Simulation summary

compound & symmetry & system & functional & remark & result \\
\hline
gas-phase reaction GaH2Br → GaH2 + Br & - & - & a collision-limit estimate on ωB97M(2)//PBE0-D3(BJ) & not checked against measurements & log10 of the upper limit to the high-pressure-limit rate constant (s⁻¹) at 200 °C -26.7; log10 of the upper limit to the high-pressure-limit rate constant (s⁻¹) at 300 °C -19.2; log10 of the upper limit to the high-pressure-limit rate constant (s⁻¹) at 400 °C -14.0 \\
Ca+Nb co-substituted HfO2 with the tetragonal P42/nmc structure (cation-site fractions: 3.12% Ca, 6.25% Nb) & - & stress-free, Hf29Nb2CaO64 SQS supercell, one configuration & PBEsol & the same calculation in r2SCAN+rVV10 missed its lab check; the tetragonal cell is distorted, and is tetragonal only on average & one third of the trace of the static dielectric tensor at fixed strain 30.6; smallest principal component of the clamped static dielectric tensor 24.3; intermediate principal value of the clamped static dielectric tensor 32.7; maximum principal value of the clamped static dielectric tensor (constant strain) 34.9 \\
gaseous BMe2(SMe) & - & name: (methanethiolato)dimethylborane & CCSD(T)//ωB97X-D3(BJ) & not checked against measurements & ionisation energy (vertical) 9.50 eV; adiabatic ionisation energy 9.06 eV \\
SiFI3(a) → SiFI2(a) + I(a) on the Si-terminated (112) face of the tetragonal polymorph of WSi2 & - & - & optB88-vdW//rev-vdW-DF2 & the same calculation in rev-vdW-DF2 missed its lab check; the saddle is mainly another motion than the bond's breaking & transition-state energy relative to the adsorbed reactant 0.24 eV; TS energy vs. gas-phase reactant -0.62 eV \\
F⁻-induced Si–Ge bond scission in the SiGe model cluster SiH(GeH3)2-GeH3 in water & - & associative pathway, 3 additional explicit waters, etchant concentration 1 mol/L & ωB97M-V/SMD//B3LYP-D4 & this method missed its lab check; ωB97M-V's barriers for Ge and SiGe are far above those from measured etch rates & activation free energy at 25 °C (largest rise from the reactants or any earlier minimum) 93.3 kJ/mol; decadic logarithm of the Eyring–Polanyi rate per bond in s⁻¹ at 25 °C with etchant at 1 mol dm⁻³ -3.5; log_10 of the per-bond second-order Eyring rate constant (M⁻¹ s⁻¹) at 25 °C in the dilute limit -3.5 \\
MnP-type NiSi(010) / Ti-terminated rock-salt TiN(111) (7 atomic planes) / MnP-type NiSi(010) junction & - & bottom-up layer order, 4:15:4 surface meshes in the common cell, largest strain 3.7%, in-plane misorientation of close-packed rows 5° between layers 1 and 2 and 5° between layers 2 and 3 & r²SCAN & an idealized interface & interlayer spacing at the TiN/top NiSi interface 2.16 Å; smallest nitrogen-silicon distance between the TiN and the upper NiSi 3.27 Å; smallest nitrogen-nickel distance between the TiN and the upper NiSi 3.16 Å; smallest titanium-silicon distance between the TiN and the upper NiSi 2.50 Å; smallest titanium-nickel distance between the TiN and the upper NiSi 2.49 Å \\
Si(100)-2×1 saturated with one NH2 and one H per dimer (NH2 groups aligned on one side of the row) & - & band of the antisymmetric N-H stretch of NH2 bonded to Si (2 modes per cell) at the reacting site after the step N-H* + HfCl4 → N-HfCl3* + HCl, 1.2 nm² surface cell & PBEsol & not checked against measurements; the product may have lower forms; rough, from few k-points & in-plane IR intensity per cell (x + y) 110 km/mol \\
gaseous W(CO)3(NH3) & - & name: amminetricarbonyltungsten & ωB97X-D3(BJ) & - & length of the shortest bond between central W and ligand C 1.913 Å; center-to-ligand d_max(W–C) 1.946 Å; W-N internuclear distance 2.301 Å; narrowest C–W–C angle 84 °; max. bond angle C-W-C 86 °; minimum C-W-N angle 112 ° \\
Cl-decorated Σ19 (116)/[1-10] STGB in BCC Mo & - & interstitial dopant, areal concentration 3.27×10¹⁸ m⁻² & PBEsol + Landauer transport & the same calculation in r2SCAN missed its lab check on pure metals' clean boundaries; the solute changed the boundary's structure; may not be converged & RA_doped − RA_clean 0.444 fΩ m²; ASR (area-specific resistance) 1.26 fΩ m²; mean electron reflectance 61.7 %; Landauer conductance per unit cross-sectional area 0.4882 ×10¹⁵ S/m² \\
gas-phase dissociation Al(allyl)3 → Al(allyl)2 + allyl & - & - & ωB97M-V//ωB97X-D3(BJ) & not checked against measurements & bond dissociation energy at 0 K 2.84 eV \\
rock-salt zirconium mononitride & Fm-3m & migration of the S_N–V_N pair, path: the lowest for long-range travel & RPBE & a rival form or path lies close; not checked against measurements & minimum eigenvalue of ΔP_ij = P_ij(saddle) − ⟨P_ij(ground state)⟩, averaged over orientations, P being the elastic dipole tensor (positive for expansion) -13.3 eV; ΔP_2 (ΔP_1 ≤ ΔP_2 ≤ ΔP_3), principal values of the saddle-point elastic dipole minus the orientation-averaged ground-state dipole, positive = expansive 4.1 eV; ΔP_max, largest principal elastic dipole of the transition state after subtracting the orientation-averaged ground-state dipole (positive for dilatation of the crystal) 29.1 eV \\
porous organosilicate glass (SiCOH) with two methyl groups to three Si (modelled as Si27C18O45H54) & - & reaction Si-O + HBr → Si-Br + H-O of one molecule with one Si-O bond, at one 1.62 Å bond picked as typical, with the attacked Si bonded to 4 O, and the leaving O to 2 Si at an angle of 141° to the bond, in the product & r2SCAN+rVV10 & the glass is a bond-switching model & Si(attacked)–O(leaving) distance 3.84 Å; Si–Br distance (attacked atom to the molecule's Br) 2.21 Å; distance of the transferred hydrogen atom from the molecule's bromine atom 3.03 Å; O···H distance (leaving atom to transferred atom) 0.97 Å \\
wet-etch step in which aqueous HF2⁻ breaks the Si-Ge bond of the SiGe cluster model SiH(GeH3)(OH)-GeH3 & - & associative pathway, 3 additional explicit waters, etchant concentration 1 mol/L & r2SCAN-D4/SMD//B3LYP-D4 & this method missed its lab check; the change with temperature is unreliable; a lower path may exist; ωB97M-V's barriers for Ge and SiGe are far above those from measured etch rates & decadic logarithm of the Eyring–Polanyi rate per bond in s⁻¹ at 80 °C with etchant at 1 mol dm⁻³ 4.7 \\
amorphous InGaZnO4 with 6.9 OH per nm² & - & reaction O-H* + SiHCl3 → O-SiHCl2* + HCl (first ligand exchange), 1.16 nm² cell & r2SCAN+rVV10 & one patch of a glass that a learned potential made; other bonds change too & zero-point correction to the barrier height measured from the adsorbed reactants -0.01 eV \\
Y-substituted wurtzite Al0.67Sc0.33N (4.17% cation-site substitution) & - & unstressed single-domain crystal, disorder represented by a single Al30Sc16Y2N48 quasirandom cell & r2SCAN+rVV10 & - & clamped-ion piezoelectric coefficient e33 -0.50 C/m²; e33^int 3.12 C/m²; clamped-ion elastic stiffness C33 353 GPa \\
AlN (aluminum nitride) & P6_3mc & knocked-on nitrogen atom, wurtzite (B4), 4-fold coordinated by Al, 192-atom box at 0 K, initial momentum tilted about 3° from [11-20] and 38° from the bond vector toward a neighbor, with the N atom 3.1 Å ahead lying 0.2 Å off the recoil axis & r2SCAN molecular dynamics & - & peak kinetic energy of any non-PKA atom (11.9 eV recoil) 1.9 eV; peak kinetic energy of any non-PKA atom (14.3 eV recoil) 2.1 eV; peak kinetic energy of any non-PKA atom (17.2 eV recoil) 2.4 eV; peak kinetic energy of any non-PKA atom (18.8 eV recoil) 2.6 eV; peak kinetic energy of any non-PKA atom (20.6 eV recoil) 2.7 eV \\
dissociation of adsorbed CH2 into CH* and H* on Al-terminated Al3Ti(110) & - & - & RPBE//rev-vdW-DF2 & - & transition-state energy relative to the adsorbed reactant 0.71 eV \\
reaction SiFN(CH3)2* → N(CH3)2* + SiF* on Si-terminated PtSi(011) (axes b < a < c) & - & - & rev-vdW-DF2 & this method missed its lab check & transition-state energy relative to the adsorbed reactant 0.58 eV \\
bare (111)-oriented Cu2O surface & - & ordered monolayer of the amine C4H11N (R-NH2 → RNH2*, R = butyl), grafting density 4.84 molecules/nm², 3 per simulation cell & BEEF-vdW on rev-vdW-DF2 geometries & not checked against measurements; a non-stoichiometric surface may be more stable; not every molecule is bonded to the surface; includes a rearrangement of the surface & energy change per molecule on reaction of the gas with the uncoated surface (negative if energy is released) -1.27 eV \\
reaction Mo(N(CH3)2)4* + H* → Mo(N(CH3)2)3* + HN(CH3)2* on Mo/N-terminated β-Mo2N(001) & - & - & RPBE//rev-vdW-DF2 & a lower path, on which other bonds change too, may exist & activation energy E_a (reference: reactants adsorbed separately) 1.27 eV \\
free pair of neutral lanthanum and tungsten atoms & - & lowest-energy state found, with respect to the isolated atoms & scalar-relativistic PBE0 & not checked against measurements & interaction potential at an internuclear distance of 0.9 Å 493.0 eV; interaction potential at an internuclear distance of 1 Å 307.5 eV \\
beta-Si3N4 & P63/m & Ta on Si's site, net spin 0 μB at charge -1 and 1 μB at charge -2 & DD-r2SCAN & the spin is unsure & total mass-weighted distortion ΔQ (-1/-2) 1.84 amu^½ Å; largest atom displacement on changing charge state, -1/-2 0.18 Å \\
vapor-phase elimination of atomic O from WO2F2 to give WOF2 & - & - & B2GP-PLYP-D3(BJ)//ωB97X-D3(BJ) & not checked against measurements & bond dissociation energy at 0 K 7.22 eV \\
Mg2Ga5 & I4/mmm & r2SCAN structure & r²SCAN & - & average Fermi velocity 9.63 ×10⁵ m/s \\
free pair of neutral rubidium and thallium atoms & - & lowest-energy state found, with respect to the isolated atoms & scalar-relativistic PBE0 & not checked against measurements; lacks spin-orbit coupling, which matters here & interaction potential at an internuclear distance of 1.8 Å 13.66 eV; interaction potential at an internuclear distance of 2 Å 7.022 eV; interaction potential at an internuclear distance of 2.2 Å 3.553 eV; interaction potential at an internuclear distance of 2.4 Å 1.710 eV; interaction potential at an internuclear distance of 2.6 Å 0.748 eV; interaction potential at an internuclear distance of 2.8 Å 0.264 eV \\
gaseous CoCl2 & - & - & ωB97X-D3(BJ) & - & μ 0.00 D \\
gas-phase electron-impact reaction e + P(CF3)2 → P(CF3)⁺ + CF3 + 2e with rearrangement of the cation & - & - & ωB97M-V//ωB97X-D3(BJ) & not checked against measurements & minimum energy thermochemically required for the reaction at 0 K 10.85 eV \\
bare (-111) surface of monoclinic HfO2 & - & F atom (bonded to Hf of the surface) of reacted SiF4 (split into F3Si (on Hf and O) and F (on Hf)), adsorbed at an areal density of 0.76/nm² & r2SCAN on r2SCAN+rVV10 geometries & other products may be lower & net Bader charge of the fluorine atom in the ground state -0.77 e; F Bader charge (core-hole state, incl. hole charge) -0.02 e; adsorbate's uptake of Bader electrons in response to core ionisation (overstates the charge transfer) 0.23 \\
Cu(111) (clean) vs. a-HfO2 (6.7 OH nm⁻²) & - & initial uptake of (cyclopentadienyl)tris(dimethylamido)hafnium after the inhibitor pyrrole (100 Pa; a layer with a one-molecule gap in each cell wherever it stays), P_prec = 10 Pa & transition-state theory on r2SCAN+rVV10 (no better than guessing on published processes) & this method missed its lab check on sticking probabilities; first steps on ideal surfaces, not a film's selectivity; one patch of a glass that a learned potential made; this approach missed its lab check on selectivity; uptake on Cu(111) is rough; uptake on HfO2 is rough & log10[uptake rate on Cu(111) / uptake rate on HfO2] at 150 °C -0.6 \\
dissociation of MoOCl4* into MoOCl3* and Cl* on the Si-terminated (112) surface of tetragonal MoSi2 precovered with 16.9 Si/nm² & - & supercell area of 1.24 nm² & rev-vdW-DF2 & the layer has a lower arrangement that the search missed; the saddle has no imaginary mode on a rigid slab; the surface itself rearranges; counts from the reactant's rearranged layer; the saddle is mainly another motion than the bond's breaking & molybdenum-chlorine distance in the activated complex (bond being broken) 3.98 Å; net atomic Bader charges summed over the adsorbate in the transition state -1.90 e; zero-point vibrational energy correction to the forward reaction barrier -0.01 eV \\
gaseous Nb(OMe)3 & - & name: trimethoxoniobium & ωB97M-V//ωB97X-D3(BJ) & not checked against measurements & ionisation energy (vertical) 5.89 eV; adiabatic ionisation energy 5.80 eV; adiabatic electron affinity E_ea 0.01 eV; vertical photodetachment energy of the anion 0.40 eV \\
CHC* ⟶ CH* + C* dissociation on the Si-terminated (111) facet of TiSi2 (C54 phase) & - & - & harmonic transition-state theory on r2SCAN+rVV10//rev-vdW-DF2 & the same calculation in rev-vdW-DF2 missed its lab check on barriers; the surface itself rearranges & log10 of the forward rate constant in s⁻¹ at 200 °C 4.4; log10 of the forward rate constant in s⁻¹ at 300 °C 6.0; log10 of the forward rate constant in s⁻¹ at 400 °C 7.1; lg(k_rev/s⁻¹) at 300 °C, site-normalised, unit coverages 2.7 \\